Calculated properties

compound	space group	case	theory	remark	result
hydroxylated (101) surface of α-cristobalite SiO2 with 4.9 single silanol groups nm⁻²	-	etch step F2(g) → F (near the surface, with no covalent bond to it) + F (on the site's own Si), with none of the surface's bonds parted, where F isn't free, but shares its unpaired electron with O, 2.1 Å away (the first reaction of F2 near the Si-O back bond of (*O)3SiF), 1.63 nm² surface cell	HSE06-D3(BJ)//r2SCAN+rVV10 with a CCSD(T) cluster correction	not checked against measurements	adsorption energy of the reactant in the initial state, negative when bound -0.09 eV
TiSi2	#70	C at a vacancy trap on the Si sublattice, C adjacent to 3 Si and 1 Ti, including the cost of creating the vacancy, diamond as C source, elemental reservoir for the removed Si	PBEsol on rescaled r2SCAN geometries	not checked against measurements	E_sol (no ZPE) 3.41 eV
NiCl2(10-14) with one added NiCl2 unit	-	reaction Ni(py)2* + 2 Cl* → NiCl2(py)2(g) (py = pyridine) at the added Ni atom (originally bonded to 4 Cl), 1.44 nm² cell	ωB97M-V//r2SCAN+rVV10	not checked against measurements; a structure isn't fully relaxed; another spin state is close in energy	E_des of the etch product 2.09 eV
N in-diffusion at Si-terminated NiSi2(111)	-	2.0 × 10¹⁴ N atoms/cm², migration from the most favorable site no deeper than 2.58 Å to the most favorable one 2.58–5.16 Å deep	rev-vdW-DF2 + harmonic transition-state theory	not checked against measurements; a whole plane shifted sideways, so it may depend on the slab's size	lg(k/s⁻¹) at 200 °C 5.7; lg(k/s⁻¹) at 300 °C 7.0; lg(k/s⁻¹) at 400 °C 7.9
porous organosilicate glass (SiCOH) with two methyl groups to three Si (modelled as Si27C18O45H54)	-	reaction Si-O + HBr → Si-Br + H-O of one molecule with one Si-O bond, at one 1.64 Å bond picked for a low transition state, with the attacked Si bonded to 3 O and 1 C, and the leaving O to 2 Si at an angle of 133° to the bond	transition-state theory on r2SCAN+rVV10	not checked against measurements; the glass is a bond-switching model; may be several orders of magnitude too high; rough, as the saddle's unstable mode wasn't resolved; no tunnelling or back reaction	log₁₀ k (k in s⁻¹, from the reactant complex, 25 °C) -10.6; log10 of the number of reactions per bond per second at 25 °C when equilibrated with the gas at 1 bar -11.5
non-crystalline InGaZnO4	-	In atom (bonded to 5 O at 2.06 to 2.26 Å), sample 7, generated by quenching, no defect introduced	LAK on r2SCAN geometries	such values missed their lab check, which had only other elements; a learned potential made the glass; the sign means little, as η is near 1	¹¹⁵In C_Q 259 MHz
layered hexagonal Ga0.75Sc0.25N doped with 16.7 cat% Al, held flat	-	zero pressure, one Ga28Sc12Al8N48 SQS	PBEsol	not checked against measurements	ΔE vs. wurtzite (B4) 213.1 meV per formula unit
W(CO)* → W* + CO* on the W(110) surface	-	-	rev-vdW-DF2	this method puts whole depositions too far uphill	reaction energy with each species adsorbed separately 0.05 eV